First-principles data

strontium lanthanum cobalt oxide (SrLaCoO4) (#63) was studied in r2SCAN+U, where its Bader volume averaged over Sr sites equals 15.4 Å³, its Bader volume averaged over La sites equals 17.8 Å³, its Bader volume averaged over Co sites equals 7.0 Å³ and its Bader volume averaged over O sites equals 12.2 Å³. Within DFT (r2SCAN), intermetallic V3NiIr2 (#65) is found to have a Bader volume averaged over V sites of 9.5 Å³, a Bader volume averaged over Ni sites of 12.3 Å³ and a Bader volume averaged over Ir sites of 18.7 Å³. intermetallic Nb5Mo4Ni (#123) was studied in DFT (r2SCAN), where its Bader volume averaged over Nb sites equals 15.0 Å³, its Bader volume averaged over Mo sites equals 18.2 Å³ and its Bader volume averaged over Ni sites equals 15.3 Å³. Within DFT (r2SCAN), CaLaPdGe2 (C2/m) is found to have a Bader volume averaged over Ca sites of 14.0 Å³, a Bader volume averaged over La sites of 24.1 Å³, a Bader volume averaged over Pd sites of 24.3 Å³ and a Bader volume averaged over Ge sites of 26.4 Å³.